Calculations on F_i migration in hexagonal hafnium diboride (HfB2) (P6/mmm, no. 191) (F in 2-fold B coordination at the rate-determining saddle point for three-dimensional diffusion) with r2SCAN yield a minimum F-B distance of 1.48 angstrom, a distance from F to the nearest ideal B lattice site of 1.02 angstrom and a F hop length of 3.48 angstrom.